According to r²SCAN, SrMg3Cu2 (space group P6/mmm) has a hyperbolic bandwidth of 0.00 eV and a mean imaginary part of the interband dielectric function from 800 to 2500 nm of 40.

According to r²SCAN, Tm5Pt3 (space group P63/mcm) has a hyperbolic bandwidth of 0.00 eV and a mean imaginary part of the interband dielectric function from 800 to 2500 nm of 44.